First-principles data

## 0.25 ML O(hcp)/Ru(0001)-(2×2), Ru atom (in C7H9Ru; bonded to 5 C, and to O and 4 Ru of the surface) of the adsorbed product of the step Ru(EtCp)2 → Ru(EtCp)* + EtCp*, coverage 0.99 per nm²
r2SCAN on r2SCAN+rVV10 geometries results
remark: the product may have lower forms
ground-state q_Bader(Ru): 0.47 e
atoms-in-molecules (AIM) charge on Ru with the core vacancy present and its charge counted: 0.14 e
change in adsorbate Bader electron population from the ground state to the core-hole state (overestimates electron transfer): 1.14